Calculated properties

formula, system, method, r_min(Fe–Mo) measured from the solute [Å], net Bader charge of the Fe solute [e], Hirshfeld-partitioned magnetic moment of solute Fe [μ_B], volume of the Voronoi polyhedron around the Fe solute [Å^3]
Fe at the bcc Mo Σ5 (310)[001] symmetric tilt GB, "most stable site, solute coverage of 1 atom per 0.78 nm²", r2SCAN meta-GGA, 2.50, -0.10, 2.67, 15.9